## ZrSSe (P3m1, No. 156), 2D form, 3 ML
SCAN results
remark: doubtful
ionization energy: 6.00 eV

## ordered Ga0.5Al0.5N (Pmn21, No. 31), (100) face, 7.9 Å thick film
GGA-PBE results
ionization energy: 5.71 eV

## MgHg2S2Se (P3m1, No. 156), (11-20) face, 4.3 Å thick film
HSE06@PBE results
ionization energy: 6.62 eV

## ordered Hf0.5Ti0.5O2 (P21/m, No. 11), (010) face, 5.5 Å thick film
WC results
ionization energy: 7.23 eV